Calculated properties

crystal  system  method  remark  O 1s binding energy shift in the initial-state approximation, relative to the O mean in the pristine film [eV]  initial-state contribution to the O 1s binding energy shift, referenced to the same atom with no defect present [eV]
glassy InGaZnO4  O atom (bonded to 1 In, 2 Ga and 1 Zn; 3.38 Å from the defect) at an O vacancy holding one H (charge -1; as H on metal; the missing O was bonded to 2 Ga and 1 Zn; nearest metals In at 2.0 Å, In at 2.1 Å, In at 2.4 Å, Ga at 2.8 Å and Ga at 3.5 Å)  r²SCAN  not checked against measurements; a learned potential made the glass; it may ionize in a larger cell; metals trap two of the electrons, and in HSE06 such forms are almost never as stable as charge +1; without the cell's charged background, about 0.2 eV higher per unit of positive charge; with the core hole its sign may differ  0.49  -0.27